Formula	Space group	Functional	Result
K5Eu2Si4O13F	P21/m	r2SCAN	other spins edge below the valence band top 0.37 eV; other spins edge above the conduction band bottom 3.78 eV
La₃Te₂S	P3̄m1	r²SCAN+rVV10	resistivity times mean free path along worst axis 20.7 ×10⁻¹⁶ Ω m²